1. wurtzite GaN [#186], V_Ga-B_Ga pair, charge 0, spin 3/2, about C1 symmetry, nucleus: Ga with 4 N at 1.92 to 1.99 Å, 3.62 Å from the atom with the most spin: r2SCAN on HSE06 geometries (remark: the isotropic part lacks core polarization; in a test radical the isotropic part was over 25% off the all-electron value) ⁶⁹Ga isotropic hyperfine coupling -34.9 MHz, axial hyperfine coupling constant b of ⁶⁹Ga (with A∥ = a + 2b) 0.27 MHz